formula, symmetry, case, functional, result
scheelite-type VLuO₄, I4₁/a, "uniaxial [100] strain of +2.4%, laterally clamped", r²SCAN, mean NN distance 1.833 Å; shortest bond length from O to its first coordination sphere 1.732 Å; maximum distance from O to its first-shell neighbors 1.738 Å
Sn₃Ge₃Se₅Te, P4mm, "(001) plane strained biaxially by +1.6%, remaining dimensions unchanged", HSE, mean NN distance 2.711 Å; shortest bond length from Te to its first coordination sphere 2.813 Å; maximum distance from Te to its first-shell neighbors 3.289 Å
Rb2Al2PbSn, P4mm, on the lattice of Rb2In2PbSn, r²SCAN, mean NN distance 3.200 Å; mean bond length between the Al site and its 12 nearest neighbours 3.424 Å
ZnCdGe2P2As2, C2, +3% shear strain between [010] and [100], HSE, mean NN distance 2.397 Å; shortest bond length from Zn to its first coordination sphere 2.412 Å; maximum distance from Zn to its first-shell neighbors 2.483 Å